First-principles data

Crystal, Symmetry, Case, Functional, Remark, N_p↑ − N_p↓ in the atom's PAW sphere [electrons]
monoclinic HfO2, -, "(Nb_Hf + Sr_Hf) complex, charge 0, spin 1/2, about C1 symmetry, nucleus: O with 1 O at 2.08 Å and 4 Hf at 2.19 to 2.46 Å, 2.08 Å from the atom with the most spin", hybrid DFT (HSE06), this charge is never the stable one, 0.365
AlN, -, "(O_N + Zn_Al) complex, charge +1, spin 1/2, about Cs symmetry, nucleus: N with 3 Al at 1.91 Å and 1 Zn at 2.13 Å, with the most spin", hybrid DFT (HSE06), -, 0.355
rutile TiO2, P42/mnm, "Pt on Ti's site, charge -1, spin 1/2, about D2h symmetry, nucleus: O with 2 Ti at 1.91 to 1.95 Å and 1 Pt at 2.02 Å, 2.02 Å from the atom with the most spin, mean of 4 alike", hybrid DFT (HSE06), -, 0.001
monoclinic ZrO2, P21/c, "Sc on Zr's site, charge 0, spin 1/2, about C1 symmetry, nucleus: O with 3 Zr at 2.05 to 2.21 Å, 2.7 Å from the atom with the most spin", hybrid DFT (HSE06), "a lower, rearranged state exists", 0.051
bixbyite In2O3, -, "Rh_In defect, charge +1, spin 1/2, on the In site with 6 O at a mean 2.18 Å, about Ci symmetry, nucleus: O with 1 Rh at 1.99 Å and 3 In at 2.22 to 2.29 Å, 1.99 Å from the atom with the most spin, mean of 2 alike", hybrid DFT (HSE06), -, 0.046
h-BN, P63/mmc, "N on B's site next to a vacancy of B, at the measured lattice, charge 0, spin 1/2, about Cs symmetry, nucleus: N with 2 B at 1.38 to 1.40 Å, 2.47 Å from the atom with the most spin", hybrid DFT (HSE06), -, 0.275
ZrHfO4, #7, "(N_O + N_O) complex, polar orthorhombic phase, Hf and Zr in alternate (001) planes, charge -1, spin 1/2, on the O site with 2 Hf and 1 Zr at a mean 2.11 Å and the O site with 2 Hf and 2 Zr at a mean 2.19 Å, about C1 symmetry, nucleus: O with 2 Zr at 2.14 to 2.26 Å and 2 Hf at 2.15 to 2.25 Å, 2.79 Å from the atom with the most spin", hybrid DFT (HSE06), this charge is never the stable one, 0.019
InGaZnO4, P2/m, "Sn on Ga's site next to Zn on Ga's site, Ga and Zn ordered in rows, charge +1, spin 1/2, about C1 symmetry, nucleus: O with 1 Ga at 1.94 Å and 2 Zn at 2.06 to 2.11 Å, with the most spin", hybrid DFT (HSE06), -, 0.648
alpha-Al2O3, R-3c, "N on O's site next to Zn on Al's site, charge 0, spin 1, about C1 symmetry, nucleus: O with 3 Al at 1.83 to 1.93 Å and 1 Zn at 2.14 Å, 2.68 Å from the atom with the most spin", hybrid DFT (HSE06), -, 0.062
α-quartz GeO2, P3121, "Y on Ge's site next to a vacancy of O, charge 0, spin 1/2, about C1 symmetry, nucleus: O with 2 Ge at 1.74 to 1.76 Å, 3.36 Å from the atom with the most spin", hybrid DFT (HSE06), this charge is never the stable one, 0.010
HfSiO4, I41/amd, "La on Hf's site next to P on Si's site, charge -1, spin 1/2, about C1 symmetry, nucleus: O with 1 P at 1.68 Å and 2 Hf at 2.11 to 2.18 Å, 1.68 Å from the atom with the most spin", hybrid DFT (HSE06), this charge is never the stable one, 0.113
ZrSiO4, #141, "(Al_Si + Y_Zr) complex, charge -1, spin 1/2, about Cs symmetry, nucleus: O with 1 Si at 1.63 Å and 2 Zr at 2.13 to 2.31 Å, 2.74 Å from the atom with the most spin, mean of 2 alike", hybrid DFT (HSE06), -, 0.029